Calculated properties

Crystal, Symmetry, Case, Method, Remark, Result
Al3Pt2, "P-3m1, trigonal", -, DFT (LDA), -, density of states within about 0.4 eV of the Fermi level 0.182 states/eV per atom
Cu2Sn7Sr3, "P2/m, monoclinic", "neutral copper vacancy, vs. pure elements, 24 atoms/cell", optB88-vdW, doubtful: it includes the strain energy of another functional's geometry, defect formation energy -0.1 eV
BPt2Rh, "Pmmn, orthorhombic", -, SG4, doubtful: it includes the strain energy of another functional's geometry, energy of formation -0.2 eV per atom
Li2O4W-IV (100), "C2/c, monoclinic", 9.8 Å thick, DFT (LDA), -, ionization potential 6.1 eV
AlGeNi (110), "F-43m, cubic", 7.9 Å thick, DFT-HSE06, doubtful, density of states within about 0.2 eV of the Fermi level 0.462 states/eV per atom
N2TaW (110), "Cmc21, orthorhombic", 12.2 Å thick, DFT-HSE06, -, density of states within about 0.2 eV of the Fermi level 0.263 states/eV per atom
Au4GaSc2Zn (10-10), "R-3m, rhombohedral", 4.0 Å thick, DFT-r2SCAN, -, density of states within about 0.2 eV of the Fermi level 0.584 states/eV per atom
InS4Sc2, "I41/amd, tetragonal", "neutral sulfur vacancy, vs. pure elements, 28 atoms/cell", DFT-PBEsol, -, defect formation energy 2.6 eV
CoFeGa2HfIr2Ni, "I212121, orthorhombic", -, BEEF-vdW, -, net moment 0.4 μB per atom
LaPdNiGe2, P4/nmm, -, SevenNet-l3i5 (machine-learned potential), -, energy of formation -0.8 eV per atom
PdRh2Zn3 (110), "P4/mmm, tetragonal", 8.4 Å thick, DFT-HSE06, doubtful: it includes the strain energy of another functional's geometry, surface energy 1.7 J/m²
Cd2CsPb2Rb3, "Pm, monoclinic", -, DFT (LDA), doubtful: it includes the strain energy of another functional's geometry, energy of mixing from Cs2CdPb and Rb2CdPb in the Cmcm structure 2.274 meV/atom